{"compound": "monoclinic Sr3PtGe3 (strontium platinum germanide)", "space_group": "C2/m", "method": "r2SCAN", "ρλ product along the least favorable axis [×10⁻¹⁶ Ω m²]": 77.6}
{"compound": "orthorhombic La5Ni6 intermetallic", "space_group": "Cmmm", "method": "r2SCAN", "ρλ product along the least favorable axis [×10⁻¹⁶ Ω m²]": 31.1}
{"compound": "RhPt3", "space_group": "Cmmm", "method": "r2SCAN", "ρλ product along the least favorable axis [×10⁻¹⁶ Ω m²]": 4.94, "current spin polarisation P [%]": -6}
{"compound": "CoPd2Se4", "space_group": "C2/m", "method": "r2SCAN", "ρλ product along the least favorable axis [×10⁻¹⁶ Ω m²]": 21.6, "current spin polarisation P [%]": 24}
{"compound": "tetragonal La2YRh4Ga3 intermetallic", "space_group": "P-4m2", "method": "r2SCAN", "ρλ product along the least favorable axis [×10⁻¹⁶ Ω m²]": 20.6}
{"compound": "tetragonal YScP (yttrium scandium phosphide)", "space_group": "I4/mmm", "method": "r2SCAN", "ρλ product along the least favorable axis [×10⁻¹⁶ Ω m²]": 22.5, "current spin polarisation P [%]": 31}
{"compound": "monoclinic Ni2Pd6Au intermetallic", "space_group": "C2/m", "method": "r2SCAN", "ρλ product along the least favorable axis [×10⁻¹⁶ Ω m²]": 15.7, "current spin polarisation P [%]": 55}
{"compound": "tetragonal La2OSi2Y2", "space_group": "I4/mmm", "method": "r2SCAN", "ρλ product along the least favorable axis [×10⁻¹⁶ Ω m²]": 47.6, "current spin polarisation P [%]": 31}
{"compound": "orthorhombic Pd6Ag5Au intermetallic", "space_group": "Cmmm", "method": "r2SCAN", "ρλ product along the least favorable axis [×10⁻¹⁶ Ω m²]": 14.4}
{"compound": "FeCo3B4", "space_group": "Pm", "method": "r2SCAN", "ρλ product along the least favorable axis [×10⁻¹⁶ Ω m²]": 37.4, "current spin polarisation P [%]": -81}
{"compound": "YScRh2", "space_group": "P4/mmm", "method": "r2SCAN", "ρλ product along the least favorable axis [×10⁻¹⁶ Ω m²]": 15.6}
{"compound": "ScRh3Si2", "space_group": "Imma", "method": "r2SCAN", "ρλ product along the least favorable axis [×10⁻¹⁶ Ω m²]": 61.5}
{"compound": "orthorhombic BaSi (barium monosilicide)", "space_group": "Cmcm", "method": "r2SCAN", "ρλ product along the least favorable axis [×10⁻¹⁶ Ω m²]": 83.2}
{"compound": "orthorhombic Ti3CrIr2 intermetallic", "space_group": "Cmmm", "method": "r2SCAN", "ρλ product along the least favorable axis [×10⁻¹⁶ Ω m²]": 33.2}
{"compound": "orthorhombic Nb2Co7 intermetallic", "space_group": "Fmmm", "method": "r2SCAN", "ρλ product along the least favorable axis [×10⁻¹⁶ Ω m²]": 15.1, "current spin polarisation P [%]": 31}
{"compound": "Ca2Au2In3Ga", "space_group": "Cm", "method": "r2SCAN", "ρλ product along the least favorable axis [×10⁻¹⁶ Ω m²]": 29.6}
{"compound": "orthorhombic Hf3NiC (hafnium nickel carbide)", "space_group": "Cmcm", "method": "r2SCAN", "ρλ product along the least favorable axis [×10⁻¹⁶ Ω m²]": 36.3}
{"compound": "orthorhombic Y2PtGe3 (yttrium platinum germanide)", "space_group": "Fmmm", "method": "r2SCAN", "ρλ product along the least favorable axis [×10⁻¹⁶ Ω m²]": 25.5}
{"compound": "monoclinic Sr8PdIn2 intermetallic", "space_group": "C2/m", "method": "r2SCAN", "ρλ product along the least favorable axis [×10⁻¹⁶ Ω m²]": 60.3, "current spin polarisation P [%]": 10}
{"compound": "monoclinic PTe4Zr4", "space_group": "C2/m", "method": "r2SCAN+rVV10", "ρλ product along the least favorable axis [×10⁻¹⁶ Ω m²]": 200}
{"compound": "rhombohedral SrCa2YAu4 intermetallic", "space_group": "R-3m", "method": "r2SCAN", "ρλ product along the least favorable axis [×10⁻¹⁶ Ω m²]": 15.8}
{"compound": "VNiPt6", "space_group": "P4/mmm", "method": "r2SCAN", "ρλ product along the least favorable axis [×10⁻¹⁶ Ω m²]": 14.6}
{"compound": "tetragonal La2Pd4AlSi3 (lanthanum palladium aluminum silicide)", "space_group": "P-4m2", "method": "r2SCAN", "ρλ product along the least favorable axis [×10⁻¹⁶ Ω m²]": 39.8}
{"compound": "orthorhombic Sr4Al5Ge6 (strontium aluminum germanide)", "space_group": "Cmc21", "method": "r2SCAN", "ρλ product along the least favorable axis [×10⁻¹⁶ Ω m²]": 82.2}
{"compound": "TiV2Mo", "space_group": "P4/mmm", "method": "r2SCAN", "ρλ product along the least favorable axis [×10⁻¹⁶ Ω m²]": 12.4}
{"compound": "Sr3Ag4Sb4", "space_group": "Immm", "method": "r2SCAN+rVV10", "ρλ product along the least favorable axis [×10⁻¹⁶ Ω m²]": 360}
{"compound": "ScHf5P6", "space_group": "C2/m", "method": "r2SCAN", "ρλ product along the least favorable axis [×10⁻¹⁶ Ω m²]": 14.8}
{"compound": "orthorhombic V6NiRh5 intermetallic", "space_group": "Immm", "method": "r2SCAN", "ρλ product along the least favorable axis [×10⁻¹⁶ Ω m²]": 15.1}
{"compound": "orthorhombic Ba3Cu11 intermetallic", "space_group": "Immm", "method": "r2SCAN", "ρλ product along the least favorable axis [×10⁻¹⁶ Ω m²]": 35.6}
{"compound": "monoclinic Sc7Zr3 intermetallic", "space_group": "C2/m", "method": "r2SCAN", "ρλ product along the least favorable axis [×10⁻¹⁶ Ω m²]": 38.1}
{"compound": "La2CoGaSn", "space_group": "P4/mmm", "method": "r2SCAN", "ρλ product along the least favorable axis [×10⁻¹⁶ Ω m²]": 28.4}
{"compound": "LaCo2As2", "space_group": "I4/mmm", "method": "r2SCAN", "ρλ product along the least favorable axis [×10⁻¹⁶ Ω m²]": 17.4, "current spin polarisation P [%]": 39}